DFT results

* orthorhombic SmPdAl [Pnma, #62]: DFT (r2SCAN) magnitude of C_Q(Al) 4.17 MHz, highest ν_NQR(Al) 1.24 MHz